{"compound": "reaction Ir(Me-amd)(CO)2* → Ir(Me-amd)(CO)* + CO* on Si-terminated IrSi(011) (axes b < a < c)", "system": "Me-amd: N,N'-dimethylacetamidinate", "method": "rev-vdW-DF2", "transition-state Ir–C bond length for the bond being broken [Å]": 2.49, "TS imaginary mode frequency with a frozen slab (absolute value) [1/cm]": 132, "q_Bader(ads) at the TS [e]": -0.81, "ZPVE correction to the forward barrier height [eV]": -0.02}
{"compound": "detachment of C2H4 from surface-bound Ir(C2H4), with both C2H4 and Ir staying adsorbed, on Ir(211)", "method": "rev-vdW-DF2", "transition-state Ir–C bond length for the bond being broken [Å]": 3.08, "TS imaginary mode frequency with a frozen slab (absolute value) [1/cm]": 95, "q_Bader(ads) at the TS [e]": -0.08, "ZPVE correction to the forward barrier height [eV]": -0.02}
{"compound": "Ir(CH2CHCH2)(CO)2(a) → Ir(CO)2(a) + CH2CHCH2(a), IrAl(110), Al/Ir termination", "method": "rev-vdW-DF2", "transition-state Ir–C bond length for the bond being broken [Å]": 3.40, "TS imaginary mode frequency with a frozen slab (absolute value) [1/cm]": 59, "q_Bader(ads) at the TS [e]": -1.50, "ZPVE correction to the forward barrier height [eV]": -0.08}